Simulation summary

With rev-vdW-DF2, we obtain for a 1,5-cyclooctadiene (cod) adlayer on Ir(100) (1.86 nm² cell, cod: 1,5-cyclooctadiene) (remark: not checked against measurements; a forced packing, past saturation) an average binding energy per adsorbate at 3.8 per nm², with negative meaning bound of -1.47 eV and an average binding energy per adsorbate at 4.3 per nm², with negative meaning bound of -0.75 eV.